First-principles data

Ru(0001) with no preadsorbed species, band of the skeletal bend at N bonded to two C, Ru and Ti (2 modes per cell) at the reacting site after the step Ti(NMe2)4 → Ti(NMe2)3* + NMe2*, in-plane cell area of 1.0 nm²; PBEsol (remark: such values missed their lab check in r2SCAN+rVV10; the product may have lower forms); harmonic vibrational frequency (intensity-weighted average) 450 1/cm